r2SCAN+D3(BJ)-ATM+SOC gives the AgHfNb (001) surface (space group P4/nmm) (9.6 Å thick film) a theoretical VBM–CBM gap of 0.00 eV. MACE-MPA-0 (machine-learned potential) gives the point defect Cr<sub>Si</sub> in BaSi<sub>2</sub> (barium disilicide) (space group P6/mmm) (1/24 substitution) a substitutional energy of 0.53 eV. r2SCAN+rVV10 gives the neutral point defect Vac<sub>Fe</sub> in CuFeGa<sub>2</sub>Hf<sub>2</sub>Ir<sub>2</sub> (space group P-4m2) (32-atom simulation cell, with respect to the elemental phases) (remark: doubtful: it includes the strain energy of another functional's geometry) a ΔE<sub>f</sub> of -0.34 eV. r2SCAN+SOC gives the (11-20) facet of AgGaTe<sub>2</sub> (silver gallium telluride) (space group R3m) (6.7 Å thick film) an ionization energy of 5.20 eV. r2SCAN predicts that a neutral Co-on-Pt antisite (next to 2 Co, 2 Ni and 8 Pt) in Co2Pt6Ni (space group Fmmm) (27-atom cell) has a near-Fermi-level density of states (DOS, window half-width ≈ 0.4 eV) of 0.778 states/eV per atom, a spin polarization ratio near the Fermi energy of -49.38 %, a total spin magnetic moment of the cell of 23.6 μB and a largest single-site spin moment (m<sub>max</sub>) of 2.251 μB. PBEsol gives Pd substituting for V in Y2V2O7 (space group Fd-3m) (1 in 8) a near-Fermi-level density of states (DOS, window half-width ≈ 0.4 eV) of 0.419 states/eV per atom, a spin polarization ratio near the Fermi energy of 73.40 %, a total spin magnetic moment of the cell of 6.267 μB and a largest single-site spin moment (m<sub>max</sub>) of 0.822 μB. MVS predicts that the neutral point defect Vac<sub>Sb</sub> in LaO<sub>6</sub>SbSr<sub>2</sub> (space group P2<sub>1</sub>/c) (40-atom supercell) has a total spin magnetic moment of the cell of 5.012 μB and a largest single-site spin moment (m<sub>max</sub>) of 0.652 μB. r2SCAN gives the double perovskite La<sub>2</sub>MgO<sub>6</sub>Pt (010) surface (11.3 Å thick film) an ionization energy of 5.35 eV.